Task: estimate the GW (G0W0@PBE) result for trigonal GaYN₂ [No. 156].
Answer: calculated energy band gap 2.1 eV

Q: What does DFT (LDA) give for rhombohedral AlGa₃BN₅ [No. 160]?
A: The formation energy per atom is -0.9 eV per atom.

Q: What does MACE-MPA-0+D3(BJ) (machine-learned potential) give for monoclinic CdGePSb [No. 9] (P1 order with 67% unlike pairs)?
A: The V/N is 26 Å3/atom.

Q: What does DFT-HSE06 give for monoclinic TaHfZr₂C₂N₂ [No. 12]?
A: The formation energy per atom is -1.3 eV per atom.

Task: estimate the optB86b-vdW result for monoclinic AuPF₆ [No. 15] (remark: doubtful: it includes the strain energy of another functional's geometry).
Answer: energy relative to the Fm3̄m phase -71.29 meV/atom

Task: estimate the DFT-PBEsol result for WMnFeGa [P4222].
Answer: V/N 12 Å3/atom

Q: What does DFT-r2SCAN give for orthorhombic Zn₄RhIrMg₂ [No. 38]?
A: The D_calc is 7.764 g/cc, the average nearest-neighbor distance is 2.552 Å, the lattice parameter along the a axis is 7.019 Å, the b is 3.993 Å, the length of lattice vector c is 9.238 Å and the first-shell ⟨d⟩ at the Mg site is 3.078 Å.

Q: What does PET-MAD-S 1.6 (machine-learned potential) give for rhombohedral TcCsF₆ [No. 166]?
A: The elastic tensor component C44 is 7.61 GPa, the Voigt-Reuss-Hill Poisson ratio ν_VRH is 0.355, the polycrystalline longitudinal sound velocity is 2.270 km s⁻¹, the transverse elastic wave velocity in the polycrystal is 1.075 km s⁻¹ and the elastic Debye temperature θ_D is 137.4 K.

Task: estimate the r2SCAN+SOC result for trigonal ThNa₂Sb₂ [No. 164].
Answer: electron effective mass 0.66 mₑ

Q: What does PBEsol0 give for monoclinic InZnAgSe₃ [No. 8]?
A: The calculated smallest valence-to-conduction band gap at the same k-point is 1.440 eV.

Q: What does DFT-HSE06 give for pyrite-type ZnO₂?
A: The V/N is 10 Å3/atom.

Task: estimate the DFT-r2SCAN result for tetragonal ZnPd₆Cr [No. 123] (spins up-up-down).
Answer: maximum atom-resolved spin moment 3.215 Bohr magnetons

Task: estimate the DFT-PBEsol result for orthorhombic FeWNb₆ [No. 38] (remark: without LO-TO splitting).
Answer: highest Γ-point phonon frequency 259 1/cm

Task: estimate the DFT-r2SCAN result for rhombohedral PbPdI₆ [No. 166] (+1.5% biaxial strain in the (0001) plane) (remark: doubtful: the k-mesh, or the interpolation on it, may be too coarse).
Answer: mean density of states in a window of roughly ±0.2 eV centred on E_F 0.411 states/eV per atom

Task: estimate the SevenNet-l3i5 (machine-learned potential) result for tetragonal Zn₅NiTi [No. 123] (+1.6% biaxial strain in the (001) plane).
Answer: strain-induced change in total energy 1.456 meV/atom and mean in-plane normal stress in the tension-positive convention 0.941 GPa

Q: What does DFT (LDA) give for hexagonal SnSc₃C₂ [No. 194]?
A: The V/N is 16 Å3/atom.

Task: estimate the DFT-HSE06 result for rhombohedral ZnW₂C [No. 166].
Answer: mean density of states in a window of roughly ±0.2 eV centred on E_F 0.314 states/eV per atom and mean Fermi velocity ⟨v_F⟩ 4.342 10⁵ m/s

Q: What does DFT-r2SCAN give for triclinic TeS [No. 1] (remark: doubtful: it relaxed to a cell whose proportions differ from the given one's by over 8%)?
A: The V/N is 31 Å3/atom.

Task: estimate the HSEsol result for orthorhombic PbHg₄Se₄Te [No. 44].
Answer: calculated energy band gap 0.4 eV

Task: estimate the DFT-PBEsol result for orthorhombic Cu₅Mo [No. 65].
Answer: mean density of states in a window of roughly ±0.2 eV centred on E_F 0.523 states/eV per atom

Task: estimate the DFT-HSE06 result for tetragonal Pd₆AlTe [No. 123] (on the lattice of ScPd6Te).
Answer: bulk modulus B_0 127 GPa

Task: estimate the DFT-HSE06 result for monoclinic PdPtFe₆ [No. 8] (remark: doubtful: it includes the strain energy of another functional's geometry).
Answer: formation energy per atom -0.2 eV per atom

Q: What does DFT (LDA) give for tetragonal Al₂Pt₅U [No. 139]?
A: The formation energy per atom is -0.8 eV per atom.

Task: estimate the DFT-r2SCAN result for rhombohedral InYS₂ [No. 166].
Answer: elastic Debye temperature θ_D 274.7 K